DFT results

According to DFT (r2SCAN), the (010) Zn<sub>8</sub>Al<sub>8</sub>BiAs<sub>7</sub>S<sub>8</sub> surface (Cm) has a γ<sub>surf</sub> of 0.76 J m-2.

At the r2SCAN+rVV10 level, the (112) Ba<sub>5</sub>Sn<sub>3</sub>O surface (I4/mcm) shows a γ<sub>surf</sub> of 0.51 J m-2.

According to DFT (r2SCAN), the (001) arsenopyrite-type FeAsSe surface (spin-unpolarized) has a γ<sub>surf</sub> of 1.01 J m-2.

According to DFT (r2SCAN), the (01-18) Zr<sub>2</sub>Cu<sub>2</sub>As<sub>3</sub> surface (R-3m) has a γ<sub>surf</sub> of 0.63 J m-2.

According to DFT (r2SCAN), the (110) surface of In3AlP4 (P-43m) has a γ<sub>surf</sub> of 0.79 J m-2.

According to DFT (r2SCAN), the (213) CaHgMo<sub>2</sub>O<sub>8</sub> surface (I-4) has a γ<sub>surf</sub> of 0.56 J m-2.

At the DFT (r2SCAN) level, the (111) surface of cubic Laves phase LaAl2 (Fd-3m) shows a γ<sub>surf</sub> of 1.15 J m-2.

According to r2SCAN+rVV10, the (010) Tl<sub>2</sub>WO<sub>4</sub> surface (P-1) has a γ<sub>surf</sub> of 0.35 J m-2.

According to DFT (r2SCAN), the (001) LiGdH<sub>2</sub>O surface (Pnma) has a γ<sub>surf</sub> of 0.78 J m-2.

According to DFT (r2SCAN), the (001) Cu<sub>2</sub>Sc<sub>2</sub>O<sub>5</sub> surface (Pna2<sub>1</sub>) has a γ<sub>surf</sub> of 1.27 J m-2.

According to DFT (PBEsol), the (10-14) HfNbC<sub>2</sub> surface (R-3m) has a γ<sub>surf</sub> of 1.78 J m-2.

At the DFT (r2SCAN) level, the (10-11) Be<sub>6</sub>BCl<sub>3</sub>F<sub>12</sub> surface (R-3m) shows a γ<sub>surf</sub> of 0.37 J m-2.